{"compound": "Pd_4 on NH-terminated TiN(111), NH filling every site of the next N layer", "system": "no chemical reaction with the support", "method": "r2SCAN+rVV10", "remark": "this method missed its lab check; a lower flat form between the capping groups may have been missed; an idealized termination", "energy of the heaped or upright form less the flat-lying form [eV]": -0.93}
{"compound": "a 4-atom Pt cluster on Cu(100)", "system": "unreacted with the surface", "method": "r2SCAN+rVV10", "remark": "this method missed its lab check; a larger cell may hold a lower, longer shape", "energy of the heaped or upright form less the flat-lying form [eV]": 1.61}
{"compound": "a 4-atom Mo cluster on α-cristobalite SiO2(101) with 4.9 single silanols per nm²", "system": "unreacted with the surface", "method": "HSE06+D3(BJ)//r2SCAN+rVV10", "remark": "the same calculation in r2SCAN+rVV10 missed its lab check; may include a change of the surface itself; rests on an intact structure that is metastable against reacting with the surface; the flat form isn't level", "energy of the heaped or upright form less the flat-lying form [eV]": 0.57}
{"compound": "Cu_4 cluster on NH2/H-terminated Si(100)-(2×1) (one NH2 and one H per dimer, all NH2 on the same side of the dimer row)", "system": "no chemical reaction with the support", "method": "HSE06+D3(BJ)//r2SCAN+rVV10", "remark": "the same calculation in r2SCAN+rVV10 missed its lab check; may include a change of the surface itself; an atom lies within the surface; rests on an intact structure that is metastable against reacting with the surface", "energy of the heaped or upright form less the flat-lying form [eV]": -0.01}
{"compound": "Ru cluster of 3 atoms on the hydroxylated α-Al2O3(0001) surface, with 15.3 bridging OH per nm²", "system": "no chemical reaction with the support", "method": "PBEsol", "remark": "the same calculation in r2SCAN+rVV10 missed its lab check", "energy of the heaped or upright form less the flat-lying form [eV]": -0.36}
{"compound": "Mo_5 supported on β-Si3N4 (10-10) with 4.5 NH2 per nm² and 4.5 NH per nm²", "system": "no chemical reaction with the support", "method": "PBEsol", "remark": "the same calculation in r2SCAN+rVV10 missed its lab check; the flat form isn't level", "energy of the heaped or upright form less the flat-lying form [eV]": -2.12}
{"compound": "Ta_4 on clean AlN(10-10)", "system": "no chemical reaction with the support", "method": "rev-vdW-DF2", "remark": "the same calculation in r2SCAN+rVV10 missed its lab check; the flat form isn't level", "energy of the heaped or upright form less the flat-lying form [eV]": 0.74}
{"compound": "Au_6 on clean TaC(100)", "system": "no chemical reaction with the support", "method": "RPBE", "remark": "the same calculation in r2SCAN+rVV10 missed its lab check; a larger cell may hold a lower, longer shape", "energy of the heaped or upright form less the flat-lying form [eV]": 0.31}
{"compound": "Ir_6 on clean RuAl(110)", "system": "no chemical reaction with the support", "method": "PBEsol", "remark": "the same calculation in r2SCAN+rVV10 missed its lab check; a larger cell may hold a lower, longer shape", "energy of the heaped or upright form less the flat-lying form [eV]": 1.12}
{"compound": "Ir_2 on clean RuO2(110)", "system": "no chemical reaction with the support", "method": "PBEsol", "remark": "the same calculation in r2SCAN+rVV10 missed its lab check; includes a change of the slab's own moment; rests on an intact structure that is metastable against reacting with the surface; the slab's magnetism may be an artefact", "energy of the heaped or upright form less the flat-lying form [eV]": 1.79}
{"compound": "Pt4 on S-deficient monolayer MoS2 (freestanding, one S vacancy per 16 top S sites)", "system": "no chemical reaction with the support", "method": "rev-vdW-DF2", "remark": "the same calculation in r2SCAN+rVV10 missed its lab check; the flat form isn't level", "energy of the heaped or upright form less the flat-lying form [eV]": -1.08}
{"compound": "Ni_2 cluster on monolayer WSe2", "system": "no chemical reaction with the support", "method": "r2SCAN+rVV10", "remark": "this method missed its lab check; an atom lies within the surface; the flat form isn't level", "energy of the heaped or upright form less the flat-lying form [eV]": 0.81}
{"compound": "a 5-atom Al cluster on Ru(0001), with a quarter layer of O in hcp hollows (2×2)", "system": "unreacted with the surface", "method": "PBEsol", "remark": "the same calculation in r2SCAN+rVV10 missed its lab check; a larger cell may hold a lower, longer shape; rests on an intact structure that is metastable against reacting with the surface", "energy of the heaped or upright form less the flat-lying form [eV]": 1.13}
{"compound": "Au5 cluster on Mo(110)", "system": "no chemical reaction with the support", "method": "PBEsol", "remark": "the same calculation in r2SCAN+rVV10 missed its lab check", "energy of the heaped or upright form less the flat-lying form [eV]": 0.95}
{"compound": "2-atom tungsten cluster supported on monolayer HfS2 in the 1T phase", "system": "no chemical reaction with the support", "method": "PBEsol", "remark": "the same calculation in r2SCAN+rVV10 missed its lab check; rests on an intact structure that is metastable against reacting with the surface", "energy of the heaped or upright form less the flat-lying form [eV]": 1.06}
{"compound": "Al5 cluster on Ta(110)", "system": "no chemical reaction with the support", "method": "r2SCAN+rVV10", "remark": "this method missed its lab check", "energy of the heaped or upright form less the flat-lying form [eV]": 0.49}
{"compound": "4-atom Al nucleus on Al(111) (homoepitaxy)", "system": "no chemical reaction with the support", "method": "RPBE", "remark": "the same calculation in r2SCAN+rVV10 missed its lab check", "energy of the heaped or upright form less the flat-lying form [eV]": 0.38}
{"compound": "3-atom Mo cluster on θ-TaN(0001) terminated by one monolayer of NH in the next N positions", "system": "no chemical reaction with the support", "method": "r2SCAN+rVV10", "remark": "this method missed its lab check; rests on an intact structure that is metastable against reacting with the surface; the slab's magnetism may be an artefact; an idealized termination", "energy of the heaped or upright form less the flat-lying form [eV]": -2.05}
{"compound": "tungsten cluster (n = 5) on a bare monoclinic-phase HfO2(-111) substrate", "system": "no chemical reaction with the support", "method": "r2SCAN+rVV10", "remark": "this method missed its lab check; rests on an intact structure that is metastable against reacting with the surface", "energy of the heaped or upright form less the flat-lying form [eV]": -1.13}
{"compound": "a 3-atom Pt cluster on W(110)", "system": "unreacted with the surface", "method": "RPBE", "remark": "the same calculation in r2SCAN+rVV10 missed its lab check", "energy of the heaped or upright form less the flat-lying form [eV]": 2.28}
{"compound": "a 4-atom Mo cluster on graphene", "system": "unreacted with the surface", "method": "r2SCAN+rVV10", "remark": "this method missed its lab check", "energy of the heaped or upright form less the flat-lying form [eV]": -0.59}
{"compound": "Cu6 cluster on Ir(111)", "system": "no chemical reaction with the support", "method": "r2SCAN+rVV10", "remark": "this method missed its lab check", "energy of the heaped or upright form less the flat-lying form [eV]": 0.86}
{"compound": "Ag_5 on clean TiC(100)", "system": "no chemical reaction with the support", "method": "r2SCAN+rVV10", "remark": "this method missed its lab check", "energy of the heaped or upright form less the flat-lying form [eV]": -0.14}
{"compound": "Mo_4 on clean MgO(100)", "system": "no chemical reaction with the support", "method": "r2SCAN+rVV10", "remark": "this method missed its lab check; the heaped form may be barely stable, or a saddle", "energy of the heaped or upright form less the flat-lying form [eV]": 0.89}
{"compound": "a 6-atom Au cluster on monolayer h-BN", "system": "unreacted with the surface", "method": "HSE06+D3(BJ)//r2SCAN+rVV10", "remark": "the same calculation in r2SCAN+rVV10 missed its lab check", "energy of the heaped or upright form less the flat-lying form [eV]": 0.32}
{"compound": "a 5-atom Al cluster on Ag(111)", "system": "unreacted with the surface", "method": "RPBE", "remark": "the same calculation in r2SCAN+rVV10 missed its lab check", "energy of the heaped or upright form less the flat-lying form [eV]": 0.45}
{"compound": "Co_4 cluster on monolayer MoSe2", "system": "no chemical reaction with the support", "method": "rev-vdW-DF2", "remark": "the same calculation in r2SCAN+rVV10 missed its lab check; rests on an intact structure that is metastable against reacting with the surface", "energy of the heaped or upright form less the flat-lying form [eV]": -1.03}
{"compound": "Cu6 cluster on Pt(111)", "system": "no chemical reaction with the support", "method": "PBEsol", "remark": "the same calculation in r2SCAN+rVV10 missed its lab check", "energy of the heaped or upright form less the flat-lying form [eV]": 0.82}
{"compound": "Ag_3 cluster on monolayer WS2", "system": "no chemical reaction with the support", "method": "PBEsol", "remark": "the same calculation in r2SCAN+rVV10 missed its lab check", "energy of the heaped or upright form less the flat-lying form [eV]": -0.35}
{"compound": "Ir_3 cluster on the clean wurtzite ZnO(10-10) surface", "system": "no chemical reaction with the support", "method": "rev-vdW-DF2", "remark": "the same calculation in r2SCAN+rVV10 missed its lab check; a much lower form may have been missed; rests on an intact structure that is metastable against reacting with the surface; the flat form isn't level", "energy of the heaped or upright form less the flat-lying form [eV]": 0.55}
{"compound": "Mn_6 on clean GaN(10-10)", "system": "no chemical reaction with the support", "method": "rev-vdW-DF2", "remark": "the same calculation in r2SCAN+rVV10 missed its lab check; a larger cell may hold a lower, longer shape; the flat form isn't level", "energy of the heaped or upright form less the flat-lying form [eV]": 0.38}